Calculated properties

HISS run on substitutional C on the O site near the amorphous Al2O3/bixbyite In2O3(001) interface, 6.2 Å away from interface 1, within the bixbyite In2O3 (remark: one site in one model; a nearby site is lower; a lower state of another sort isn't counted; includes a wider rearrangement of the stack; an unsure charge correction; its depth differs with its charge; the same calculation in HSE06 missed its lab check) finished: +6/+4 thermodynamic transition level with respect to the VBM of bixbyite In2O3 = 2.95 eV
HSE06 on r2SCAN+rVV10 geometries run on Mg,Mo:HfO2, orthorhombic Pbcn, 3.12% Mg + 3.12% Mo on cation sites, zero stress, one Hf30MgMoO64 special quasirandom structure (SQS) (remark: not checked against measurements) finished: energy difference from the polar Pca2_1 phase, E − E(Pca2_1) = -19.7 meV per formula unit